| Formula | Space group | System | Method | Remark | Result |
|---|---|---|---|---|---|
| tetragonal Y3ScAl4 | P4/mmm | (110) surface, 4.9 Å thick film | r2SCAN+D3(BJ)-ATM | - | average DOS within approximately ±0.2 eV of the Fermi level 0.660 states/eV per atom |
| L1₂-ordered Pd3Ag | - | (111) surface, 11.3 Å thick film | r2SCAN+SOC | doubtful | average DOS within approximately ±0.2 eV of the Fermi level 1.140 states/eV per atom |
| tetragonal VNiGa | I4mm | - | DFT-HSE06 | - | average DOS within approximately ±0.2 eV of the Fermi level 0.502 states/eV per atom; ⟨vF⟩ 3.846 10⁵ m/s |
| CrRu3 | Pmmn | (001) surface, 13.8 Å film | DFT-PBEsol | - | average DOS within approximately ±0.2 eV of the Fermi level 0.959 states/eV per atom |
| CrB-type ScGa | - | (100) surface, 11.9 Å thick film | r2SCAN+SOC | - | average DOS within approximately ±0.2 eV of the Fermi level 0.909 states/eV per atom |
| rhombohedral YRh2PdGa4 | R-3m | - | DFT-HSE06 | - | average DOS within approximately ±0.2 eV of the Fermi level 0.339 states/eV per atom |
| hexagonal YCu3Ga2 | P6_3/mmc | (10-10) surface, 7.1 Å thick film | DFT (LDA) | - | average DOS within approximately ±0.2 eV of the Fermi level 0.443 states/eV per atom |
| Ta2NbC3 | Cmcm | (001) surface, 8.9 Å film | DFT-PBEsol | - | average DOS within approximately ±0.2 eV of the Fermi level 0.358 states/eV per atom |